Computed values

antiferrodistortive O₃SrTi, Ru at the Ti position, μ_tot(q = +1) = 3 μB, μ_tot(q = 0) = 2 μB
functional: DFT (r2SCAN)
remark: depends on the cell's size; may include a distortion of the host itself; such barriers missed their lab check, and real ones can be far lower
electron capture barrier from Marcus theory (initial charge state +1): 0.00 eV
classical hole trapping barrier from configuration-coordinate potential energy curves, defect charge 0 before capture: 0.18 eV
Marcus barrier for valence-band hole capture by the 0 charge state: 0.18 eV